When CaZrGeO5 (C2/c) is calculated with DFT-PBEsol, the highest Γ-point phonon frequency of the simulation cell is 837.6 cm-1.

We ran DFT-HSE06 on Cs2KMoBrF5 (I4mm) and found that its highest Γ-point phonon frequency of the simulation cell is 479.4 cm-1.

We ran DFT-PBEsol on RbSnInBr5Cl (P1) and found that its highest Γ-point phonon frequency of the simulation cell is 225.2 cm-1.

When AuCu4In3 (Pmm2) is calculated with PET-OMAD-S (machine-learned potential), the highest Γ-point phonon frequency of the simulation cell is 256.9 cm-1.

We ran HISS on CsKPbF6 (P3m1) and found that its highest Γ-point phonon frequency of the simulation cell is 550.1 cm-1.

When Nb6Cu5Rh (C2/m) is calculated with PET-OMat-S (machine-learned potential), the highest Γ-point phonon frequency of the simulation cell is 261.6 cm-1 and the E_mix (ref. NbRh and NbCu, both P2/m) is -2.691 meV/atom.

We ran MACE-MPA-0 (machine-learned potential) on TiAl3 (titanium trialuminide) (I4/mmm) (with the lattice vectors of CrAl3) and found that its highest Γ-point phonon frequency of the simulation cell is 409.8 cm-1.

We ran DFT-PBEsol on Ba3SrO4 (Pm-3m) and found that its highest Γ-point phonon frequency of the simulation cell is 219.3 cm-1.

When CsBiO2 (C2/c) is calculated with DFT-r2SCAN, the highest Γ-point phonon frequency of the simulation cell is 566.5 cm-1.

We ran HISS on Mg3STe2 (Imm2) and found that its highest Γ-point phonon frequency of the simulation cell is 330.3 cm-1.

When NaLiCoSnO4 (P2/m) is calculated with HISS, the highest Γ-point phonon frequency of the simulation cell is 609.2 cm-1 and the largest single-site spin moment (m_max) is 2.701 μ_B.

We ran DFT-r2SCAN on NaLaTe2 (R-3m) and found that its highest Γ-point phonon frequency of the simulation cell is 155.8 cm-1.